Formula & Space group & System & Functional & Remark & Result \\
\hline
layered hexagonal (held flat) ZnS with Mg on 41.7% of the cation sites & - & stress-free, one quasi-random Zn28Mg20S48 cell & r2SCAN+rVV10 & - & unit-cell volume per cation site 39.95 Å3; c/a axial ratio 1.351 \\
AlH(CH3) adsorption on NiAl(110) terminated by both Al and Ni, bearing 3.0 preadsorbed ethylcyclopentadienyl ligands per nm² & - & periodic surface cell of 1.64 square nanometres & RPBE//rev-vdW-DF2 & the same calculation in rev-vdW-DF2 missed its lab check on clean surfaces; an adsorbed state may be short-lived & formation energy referenced to solid aluminum and CH4 gas 0.44 eV \\
the reaction Ir(hfac)(CO)2(g) + 5/2 H2(g) → Ir(s) + 2 CF3CHO(g) + 2 CO(g) + CH4(g) & - & hfac: hexafluoroacetylacetonate & rev-vdW-DF2 & this method missed its lab check, putting depositions too far uphill & ΔE_rxn (electronic) 0.93 eV; ΔG at 200 °C with each gas at 1 bar -0.50 eV; ΔG at 300 °C with each gas at 1 bar -0.83 eV; ΔG at 400 °C with each gas at 1 bar -1.15 eV \\
cubic diamond (C) & - & Se at a substitutional site (Se_{C}), charge -1, spin 1/2, about Cs symmetry, nucleus: C with 4 C at 1.52 to 1.56 Å, 2.54 Å from the atom with the most spin & r2SCAN on HSE06 geometries & this charge is never the stable one; probably depends on the cell's size & N↑ − N↓ in the atom's Voronoi cell 0.012 electrons \\
regular Ge-Ge bond with added NH near the interface of nitrided GeO2 on Ge(001) & - & at a depth of 1.1 Å in the Ge from interface 2 & DFT-HSE06 & one site in one model; this method missed its lab check & one third of the trace of the 73Ge hyperfine tensor A, atom with the most spin, charge state +1 -345.4 MHz \\
monoclinic ZrO2 & P21/c & interstitial Ni, charge +2 & PBEsol (partly with r2SCAN force constants) + T-matrix & not checked against measurements; the defect's scattering is probably a little low; a charged defect's resonance can depend on the cell's size; the host's anharmonic force constants fit less well than usual & lowest resonance frequency of phonon scattering from scattering phase shifts, sharp and broad resonances alike 4.3 THz \\
3C-GaP & - & O atom occupying a P lattice site paired with an O atom occupying a P lattice site (O_{P}–O_{P}), net charge +2 e & DFT-r2SCAN & such values missed their lab check, which had only other elements; one k-point can split like atoms by about 0.3 eV & defect-induced change in the 2p binding energy of one gallium atom 1.2 Å from the center of the defect (initial-state model, relative to the perfect crystal) 1.56 eV; average change in gallium 2p binding energy from its perfect-crystal value for 4 atoms 2.7 Å from the defect center (initial-state approximation) 1.02 eV; average change in phosphorus 2p binding energy from its perfect-crystal value for 2 atoms 3.1 Å from the defect center (initial-state approximation) 0.41 eV; average change in phosphorus 2p binding energy from its perfect-crystal value for 2 atoms 3.4 Å from the defect center (initial-state approximation) 0.63 eV; average change in phosphorus 2p binding energy from its perfect-crystal value for 3 atoms 4.2 Å from the defect center (initial-state approximation) 0.48 eV; average change in gallium 2p binding energy from its perfect-crystal value for 2 atoms 4.6 Å from the defect center (initial-state approximation) 1.21 eV \\
Si–Si bond-breaking reaction between HF and the silicon model molecule SiF3-SiF3 in H2O solution & - & 1 M etchant, 3 more waters treated explicitly, associative channel & PBE0-D3(BJ)/SMD//B3LYP-D4 & this method missed its lab check; in ωB97M-V/SMD it lies below a neighboring minimum, so is no barrier from that side & ΔG(25 °C) for separated reactants → TS3 (H transfer accompanying Si–O formation) 22.4 kJ mol⁻¹ \\
fluorinated bixbyite Y2O3(111) with 9.3 F/nm² & - & etch step HCl(g) → Cl (on 1 Y) + H (on 1 O) (HCl splitting its H-Cl bond, starting over Y and O), in-plane supercell area: 1.94 nm2 & ωB97M-V//r2SCAN+rVV10 & not checked against measurements; the surface has many forms, and lower ones may exist & reaction energy from the separated reactants to the product -1.70 eV \\
elementary step N2O* → N2* + O* on CO-covered Rh(111) with 9.9 preadsorbed CO per nm² & - & periodic surface cell of 1.01 square nanometres & harmonic transition-state theory on rev-vdW-DF2 & this method missed its lab check on clean surfaces' barriers; the saddle is mainly another motion than the bond's breaking & 200 °C forward rate constant, log10(k/s⁻¹) 2.8; 300 °C forward rate constant, log10(k/s⁻¹) 4.4; 400 °C forward rate constant, log10(k/s⁻¹) 5.6; log10(k_rev/s⁻¹) at 300 °C, per site at unit coverages -10.5; log10(reaction probability per collision from the gas) at 300 °C, site blocking by the layer ignored -6.8 \\
a Si dangling bond (backed by three O) near the interface of nitrided SiO2 on Si0.75Ge0.25(110) strained to Si & - & 6.1 Å into the amorphous SiO2 from interface 1, total charge 0, reaction: Si• + HF → Si-F + H & DFT-r2SCAN & one path at one site in one model; the released atom ends up bonded, not free; the reactants have a lower arrangement; not checked against measurements & barrier for the forward reaction 0.84 eV; energy difference between final and initial states, E_f − Ei -1.76 eV \\
tetragonal TiSrO3 & I4/mcm & Tc atom occupying a Ti lattice site (Tc_{Ti}), charge -1, spin 1, about C2h symmetry, nucleus: Ti with 6 O at 1.92 to 1.99 Å, 3.9 Å from the atom with the most spin, mean of 2 alike & DD-PBE0 on HSE06 geometries & some of the distortion may be the host's own & N↑ − N↓ in the atom's Voronoi cell 0.031 electrons \\
w-AlN & - & B atom occupying an Al lattice site paired with a H interstitial defect (B_{Al}–H_{i}), charge 0, spin 1/2, about Cs symmetry, nucleus: Al with 4 N at 1.89 to 1.93 Å, 3.13 Å from the atom with the most spin, mean of 2 alike & PBEsol on HSE06 geometries & this charge is never the stable one & ²⁷Al CQ 1.91 MHz; N↑ − N↓ in the atom's Voronoi cell 0.014 electrons \\
amorphous multicomponent oxide with In, Ga and Zn cations in a mole ratio of 1:1:2 & - & Zn atom (bonded to 4 O; 2.99 Å from the defect) at interstitial H (charge -1; as a hydroxyl; nearest metals Zn at 2.2 Å, In at 2.4 Å, Zn at 2.4 Å, Zn at 2.7 Å and Zn at 3.0 Å) & LAK on r2SCAN geometries & such values missed their lab check; a learned potential made the glass; it may ionize in a larger cell; metals trap two of the electrons, and in HSE06 such forms are almost never as stable as charge +1; the sign means little, as η is near 1 & C_Q (e²qQ/h) of ⁶⁷Zn 19.9 MHz \\
aqueous [Cr(C6H4O2)(OH)(H2O)3] complex & - & octahedral, quartet, ligand bound by 2 phenolic O; ligand, in any protonation state: catecholate & B3LYP-D4/C-PCM with no outer waters & - & Cr–O_phenolic distance 1.927 angstrom; chromium–hydroxide bond length 1.894 angstrom; minimum Cr–O(H2O) bond distance 2.101 angstrom; max. chromium–water bond length r(Cr–Ow) 2.132 angstrom \\
Ta-site Li in amorphous Ta39Al14N47 & - & sample mean, one value per site & DFT-r2SCAN & not checked against measurements; a learned potential made the glass; sites were chosen for an easy hop of the host's atom & attractive interaction energy with a neighbouring Ta vacancy (negative if repulsive) -0.59 eV; migration barrier into a neighboring Ta vacancy 0.28 eV; vacancy-mechanism activation energy referenced to Ta self-diffusion, ΔEm − Eb with Eb positive for attraction -0.83 eV \\
bare monoclinic HfO2(-111) & - & one impact of a neutral 50 eV Ar atom, incident at 75° from the normal, on a line that passes 0.52 Å from O at the top and 1.84 Å from Hf 0.9 Å below the top, slab at 0 K, depths below the host's highest atom, negative above it & r2SCAN molecular dynamics & one trajectory, not a mean & projectile depth at 112.5 fs -3.09 angstrom \\
diffusion of the pair of substitutional S and a vacancy on Si sites along the (211) twin boundary in C11b MoSi2 & - & - & DFT-PBEsol & not checked against measurements & energy barrier to migration along [1-20] 1.51 eV; energy barrier to migration along [21-5] 1.70 eV; lowest-direction migration energy relative to bulk 0.39 eV \\
aqueous cleavage of the Sn-O bond of Sn(CH3)(OH)2-OSn(OH)2CH3 (a cluster model of a tin-oxo resist) by HF with H3O⁺ & - & 3 additional explicit water molecules, 1 M preassociated etchant, incoming ligand binds to the metal first & PBE0-D3(BJ)/SMD//B3LYP-D4 & this method missed its lab check; the metal has fewer neighbors than in many solids, so may react far more easily than its film; the metal may hold too few waters; ωB97M-V's barriers on metals are below measured ones; forms with a further bridge, which can be much lower, were left out & log₁₀(k_TST/s⁻¹) per bond (25 °C, [preassociated etchant] = 1 M) 6.4 \\
bare InP(111)A(2×2) slab & - & reaction Zn(CH3)2(g) → ZnCH3* + CH3* (dissociative adsorption; ZnCH3 goes to the P atom and CH3 to the In atom) at two bonded surface atoms (bare In and bare P), 1.80 nm² simulation cell & transition-state theory on r2SCAN+rVV10 & this method missed its lab check on barriers & log10 of the reaction rate per free site in s⁻¹ from the gas at 1 Torr and 550 °C 4.2; log10 of the reaction rate per free site in s⁻¹ from the gas at 1 Torr and 700 °C 3.8; log10 of the rate constant in s⁻¹ from the adsorbed state at 400 °C 11.8; log10 of the rate constant in s⁻¹ from the adsorbed state at 550 °C 11.9; log10 of the rate constant in s⁻¹ from the adsorbed state at 700 °C 11.9 \\
the gas-phase abstraction Cu(dmap)2 + H → Cu(CH3N(CH3)CH2CH(CH2)O)(dmap) + H2 & - & dmap: 1-dimethylamino-2-propoxide & PBE0-D3(BJ) on a saddle from the learned potential OrbMol-v2 & not checked against measurements; DFT didn't confirm this saddle & saddle-point electronic energy on the singlet PES relative to the reactant asymptote 152.7 kJ mol⁻¹ \\
amorphous multicomponent oxide with In, Ga and Zn cations in a mole ratio of 3:2:1 & - & Ga atom (bonded to 5 O; to 4 O without the defect; 2.32 Å from the defect) at an O vacancy with one H 6.8 Å away (charge +1; as H on metal; the missing O was bonded to 2 In, 1 Ga and 1 Zn; the metals nearest to the vacant site are Zn at 1.9 Å, In at 1.9 Å, Ga at 2.3 Å, In at 2.5 Å and In at 3.4 Å) & HSE06 on r2SCAN geometries & such values missed their lab check; a learned potential made the glass; includes a lasting rearrangement of the glass & NQCC C_Q for Ga-71 -25.0 MHz \\
wurtzite polymorph of Al0.75Sc0.25N with 2.08 vacancies per 100 cation sites charge-balanced by 2.08 vacancies per 100 N sites & - & 0 GPa, one Al35Sc12N47 quasirandom supercell, spatially uniform +P to −P switching through P6_3/mmc & DFT-PBEsol & the same calculation in r2SCAN+rVV10 missed its lab check; real films switch at far lower fields & forward intrinsic coercive field (maximum-slope estimate from the switching path) 10.3 MV/cm; theoretical intrinsic coercivity from the steepest slope of the polarization-reversal path, backward 11.3 MV/cm \\
gaseous Si(CF3)Cl3 & - & name: trichloro(trifluoromethyl)silane & binary-encounter-Bethe (BEB) theory on G0W0 levels//ωB97X-D3(BJ) & not checked against measurements & total electron ionization cross section at 15 eV 0.978 Å²; total electron ionization cross section at 20 eV 4.18 Å²; total electron ionization cross section at 30 eV 9.57 Å²; total electron ionization cross section at 50 eV 14.7 Å²; total electron ionization cross section at 70 eV 16.2 Å²; total electron ionization cross section at 100 eV 16.2 Å² \\
cubic ZrC & Fm-3m & solute Sb atoms, Δμi ≤ 0 and vacancy E_f ≥ 0 as the only bounds on the rich limits, no limits from other compounds & optB86b-vdW on r2SCAN geometries & the same calculation in r2SCAN missed its lab check & equilibrium activation energy for diffusion by the C vacancy mechanism, relative to its most stable site (Zr-rich limit) 3.26 eV; Q (V_C mechanism, equilibrium, C-rich, from the most stable site) 4.94 eV \\
ferroelectric NbLiO3 & R3c & Bi atom occupying a Li lattice site (Bi_{Li}) & DFT-r2SCAN & - & Bi–O nearest-neighbour bond length for charge +4 2.07 angstrom; displacement of Bi from the lattice site in charge state +4 0.05 angstrom; Bi–O nearest-neighbour bond length for charge +2 2.25 angstrom; displacement of Bi from the lattice site in charge state +2 0.33 angstrom \\
pristine β-Si3N4(0001) & - & surface N atom (bonded to 2 Si, and to Pt of the adsorbate; 0.1 Å below the adsorbate-free surface's top heavy atom) beside intact adsorbed Pt(MeCp)Me3, coverage 0.67 × 10¹⁴ cm⁻² & PBEsol ΔSCF on r2SCAN+rVV10 geometries & its lab check passed, but had no case like this; the surface is metastable, as it has a lower form; partly dissociated, with a bond stretched by over 18%; at best metastable, as a reacted form is lower & N 1s BE (vs. E_vac of the adsorbate-free surface, one-point calibration to experiment) 402.00 eV; N 1s chemical shift referenced to the substrate's own N 1s line -0.82 eV \\
hydrolytic cleavage of the germanium–silicon bond of the SiGe model compound GeH2(SiH3)-SiH3 by H2O in an aqueous medium & - & 2 additional explicit water molecules, pure water, direct pathway without an adduct & ωB97M-V/SMD//B3LYP-D4 & this method missed its lab check & relative Gibbs energy of the pre-reactive complex (25 °C, separated reactants as zero) 24.3 kJ mol⁻¹; Gibbs free energy of the transition state (Ge–O formation, Ge–Si cleavage and H transfer) relative to the separated reactants at 25 °C 209.7 kJ mol⁻¹; ΔGPC relative to isolated reactants (T = 25 °C) 30.3 kJ mol⁻¹ \\
ScF3(100) (6-fold coordinated site) & - & reaction Sc(Me2amd)2* + F* → Sc vacancy + ScF(Me2amd)2(g) (Me2amd = N,N'-dimethylacetamidinate) at a top Sc atom (originally bonded to 6 F), in-plane supercell area: 1.62 nm2 & ωB97M-V//r2SCAN+rVV10 & not checked against measurements; a state may be metastable; includes a rearrangement of the surface; the vacancy's form may be peculiar to r2SCAN+rVV10 & etch product desorption energy 4.44 eV \\
TiSi & Pnma & Rh migration by the vacancy mechanism, on Ti's site, paired with a vacancy of Ti, axes b < c < a & DFT-r2SCAN & not checked against measurements; activation energies built on it missed their lab check & activation energy for migration in the [010] direction 3.30 eV; upper bound on the migration barrier for three-dimensional diffusion 3.73 eV; peak energy of the highest impurity–vacancy exchange step, measured from the most strongly bound impurity–vacancy pair 1.97 eV \\
non-crystalline In-Zn oxide of metal composition In:Zn = 2:1 & - & O atom (bonded to 1 In and 3 Zn; 2.98 Å from the defect) at an O vacancy holding one H (charge +1; as H on metal; the missing O was bonded to 1 In and 2 Zn; nearest metals Zn at 1.9 Å, In at 1.9 Å, Zn at 2.4 Å, In at 3.4 Å and In at 3.5 Å) & DFT-r2SCAN & such values missed their lab check; a learned potential made the glass & C_Q(¹⁷O) -3.01 MHz; EFG tensor asymmetry 0.18 \\
vapor-phase conversion of Nb(CH3)3Cl2 to Nb(N(CH3)2)(CH3)3Cl by ligand exchange with SiH3N(CH3)2 (byproduct SiH3Cl) & - & - & ωB97M-V//ωB97X-D3(BJ) & - & transmission coefficient κ (Eckart tunneling, highest TS, 100 °C) 1; transmission coefficient κ (Eckart tunneling, highest TS, 200 °C) 1; transmission coefficient κ (Eckart tunneling, highest TS, 300 °C) 1; transmission coefficient κ (Eckart tunneling, highest TS, 400 °C) 1 \\